{"compound": "amorphous InGaZnO4 of low density (5.53 g/cm³)", "system": "O atom (bonded to 3 In and 1 Zn; 3.11 Å from the defect) at interstitial H (charge -1; as a hydroxyl; nearest metals In at 2.5 Å, In at 2.7 Å, Ga at 2.9 Å, In at 3.0 Å and Ga at 3.0 Å)", "method": "LAK on r2SCAN geometries", "remark": "such values missed their lab check; a learned potential made the glass; it may ionize in a larger cell; metals trap two of the electrons, and in HSE06 such forms are almost never as stable as charge +1", "¹⁷O NMR quadrupolar coupling parameter C_Q [MHz]": 2.08}
{"compound": "amorphous In-Ga-Zn oxide (In:Ga:Zn = 1:1:2)", "system": "O atom (bonded to 1 In, 2 Ga and 1 Zn at 1.89 to 2.20 Å), defect-free, quenched sample 4", "method": "LAK on r2SCAN geometries", "remark": "such values missed their lab check; a learned potential made the glass", "¹⁷O NMR quadrupolar coupling parameter C_Q [MHz]": -2.29}
{"compound": "a-InGaZnO (In:Ga:Zn = 2:1:2)", "system": "O atom (bonded to 4 In at 2.08 to 2.46 Å), sample 1, generated by quenching, no defect introduced", "method": "LAK on r2SCAN geometries", "remark": "such values missed their lab check; a learned potential made the glass", "¹⁷O NMR quadrupolar coupling parameter C_Q [MHz]": -3.02}
{"compound": "amorphous In-Ga mixed oxide with a molar In-to-Ga ratio of 1:1", "system": "O atom (bonded to 4 In; to 3 In without the defect; 2.62 Å from the defect) at interstitial H (charge -1; as H on metal; nearest metals Ga at 1.7 Å, In at 2.0 Å, In at 2.7 Å, Ga at 3.0 Å and In at 3.6 Å)", "method": "r²SCAN", "remark": "such values missed their lab check; a learned potential made the glass; usually not the lowest form at this charge", "¹⁷O NMR quadrupolar coupling parameter C_Q [MHz]": -2.24, "electric field gradient asymmetry parameter": 0.54}